Computed values

## Li18AuTa17O36 (space group P3m1)
r2SCAN meta-GGA results
density: 9.53 g/cm³
energy above competing phases: 86 meV/atom
cohesive energy: 6.24 eV/atom

## CsAlSe2 (space group C2/c)
r2SCAN+rVV10 results
density: 3.97 g/cm³
energy above competing phases: -99 meV/atom
cohesive energy: 3.87 eV/atom

## Zn3Ta2O8 (space group C2/c)
r2SCAN+rVV10 results
density: 7.24 g/cm³
energy above competing phases: 8 meV/atom
cohesive energy: 5.89 eV/atom

## thorium dicarbide (space group I4/mmm)
r2SCAN+rVV10 results
density: 9.27 g/cm³
energy above competing phases: 33 meV/atom
cohesive energy: 7.63 eV/atom
states at Fermi level: 0.43 per eV per atom
experiment: ThC2 (monoclinic, C2/c): density = 8.96 g/cm³, cohesive energy = 7.35 eV per atom (atomization energy from thermochemical data at 298 K)

## KZn4As2P (space group P4/mmm)
r2SCAN meta-GGA results
density: 4.75 g/cm³
energy above competing phases: 10 meV/atom
cohesive energy: 2.37 eV/atom

## BaAu2Ga2 (space group Pnma)
r2SCAN meta-GGA results
density: 9.67 g/cm³
energy above competing phases: 14 meV/atom
cohesive energy: 3.52 eV/atom
states at Fermi level: 0.57 per eV per atom

## ScNi4Au (space group F-43m)
r2SCAN meta-GGA results
density: 10.23 g/cm³
energy above competing phases: -18 meV/atom
cohesive energy: 4.72 eV/atom
states at Fermi level: 0.85 per eV per atom

## NaYbS2 (space group R-3m)
r2SCAN+rVV10 results
density: 5.00 g/cm³
energy above competing phases: -4 meV/atom
cohesive energy: 4.31 eV/atom
states at Fermi level: 0.47 per eV per atom

## MgCd3S4 (space group Pmn21)
r2SCAN meta-GGA results
density: 4.11 g/cm³
energy above competing phases: 7 meV/atom

## InAlN2 (space group P3m1)
r2SCAN meta-GGA results
density: 5.46 g/cm³
energy above competing phases: 128 meV/atom
cohesive energy: 4.63 eV/atom

## SrCu2GeSe4 (space group Ama2)
r2SCAN meta-GGA results
density: 5.24 g/cm³
energy above competing phases: 12 meV/atom
cohesive energy: 3.76 eV/atom
experiment: density = 5.279 g/cm³ (orthorhombic, single crystal, from X-ray cell)

## GeSb4S8 (space group F-43m)
r2SCAN+rVV10 results
density: 4.01 g/cm³
energy above competing phases: 52 meV/atom
cohesive energy: 3.35 eV/atom